First-principles data

We ran DFT-HSE06 on monoclinic O3RuTi (P21/m, No. 11) and found that its minimum nearest-neighbour distance is 1.915 Å.

We ran DFT-PBEsol on monoclinic AgGaOS (P21/c, No. 14) and found that its minimum nearest-neighbour distance is 1.865 Å.

We ran DFT-r2SCAN on Ni2AuCu8 (C2/m) and found that its minimum nearest-neighbour distance is 2.462 Å.

We ran DFT-HSE06 on GaAlS2Se (Cm) and found that its minimum nearest-neighbour distance is 2.180 Å.

When monoclinic Ag2W5 (C2/m, No. 12) is calculated with DFT-r2SCAN, the minimum nearest-neighbour distance is 2.663 Å.

We ran DFT-r2SCAN on monoclinic ordered In0.8Al0.2As0.6Sb0.4 (Cm, No. 8) and found that its minimum nearest-neighbour distance is 2.466 Å.

We ran DFT-HSE06 on monoclinic BiScSe3 (P21/m, No. 11) and found that its minimum nearest-neighbour distance is 2.688 Å.

We ran DFT-r2SCAN on Sr3Al2Ge4 (C2/m) and found that its minimum nearest-neighbour distance is 2.520 Å.

When monoclinic SSc6Se5 (C2/m, No. 12) is calculated with DFT-r2SCAN, the minimum nearest-neighbour distance is 2.465 Å.

We ran DFT-r2SCAN on monoclinic Ba3LaS4 (P2/c, No. 13) and found that its minimum nearest-neighbour distance is 2.984 Å.

We ran DFT-r2SCAN on monoclinic P4W (C2/c, No. 15) and found that its minimum nearest-neighbour distance is 2.204 Å.

We ran DFT-r2SCAN on monoclinic AgCr2S4 (C2/m, No. 12) and found that its minimum nearest-neighbour distance is 2.357 Å.

We ran DFT-r2SCAN on Sc2PtSn (P21/m) and found that its minimum nearest-neighbour distance is 2.759 Å.

We ran DFT-r2SCAN on PbSnS2 (C2/m) and found that its minimum nearest-neighbour distance is 2.878 Å.

We ran DFT-HSE06 on monoclinic ordered GeS0.5Te0.5 (P21/m, No. 11) and found that its minimum nearest-neighbour distance is 2.370 Å.

When monoclinic BrHIn (C2/m, No. 12) is calculated with DFT-PBEsol, the minimum nearest-neighbour distance is 0.765 Å.

We ran DFT-r2SCAN on monoclinic Ag5SeTe2 (C2/c, No. 15) and found that its minimum nearest-neighbour distance is 2.558 Å.

We ran DFT-r2SCAN on Zr2TiRuN4 (P21/m) and found that its minimum nearest-neighbour distance is 2.067 Å.

We ran DFT-PBEsol on Sn5Se6 (C2/m) and found that its minimum nearest-neighbour distance is 2.840 Å.

We ran DFT-r2SCAN on RuCuO4 (P21/c) and found that its minimum nearest-neighbour distance is 1.861 Å.

We ran DFT-r2SCAN on Ca2Zn3Al (Cm) and found that its minimum nearest-neighbour distance is 2.607 Å.

We ran DFT-r2SCAN on monoclinic CSi6Sn (Cm, No. 8) and found that its minimum nearest-neighbour distance is 1.907 Å.

When Sc3GeTe2 (C2/c) is calculated with DFT-r2SCAN, the minimum nearest-neighbour distance is 2.719 Å.

When monoclinic Ge5Te6 (C2/m, No. 12) is calculated with DFT-r2SCAN, the minimum nearest-neighbour distance is 2.808 Å.

When Ru2Co3 (C2/m) is calculated with DFT-r2SCAN, the minimum nearest-neighbour distance is 2.547 Å.

We ran DFT-r2SCAN on monoclinic C4TaW2Zr (P21/m, No. 11) and found that its minimum nearest-neighbour distance is 2.147 Å.

We ran DFT-HSE06 on Cu2CdGeSeTe3 (Cm) and found that its minimum nearest-neighbour distance is 2.417 Å.

When Y4CoAg (C2/c) is calculated with DFT-PBEsol, the minimum nearest-neighbour distance is 2.626 Å.

When NaErCl4 (P2/c) is calculated with DFT-PBEsol, the minimum nearest-neighbour distance is 2.530 Å.

We ran DFT-r2SCAN on monoclinic As2W (C2/m, No. 12) and found that its minimum nearest-neighbour distance is 2.433 Å.

When monoclinic Au2Ni4Si7 (C2/m, No. 12) is calculated with DFT-r2SCAN, the minimum nearest-neighbour distance is 2.252 Å.

When monoclinic AgNiZn4 (C2/m, No. 12) is calculated with DFT-r2SCAN, the minimum nearest-neighbour distance is 2.458 Å.